DFT results

Ba$_{2}$Se$_{3}$ [No. 109]
functional: LDA
average volume per atom: 29.6 A^3/atom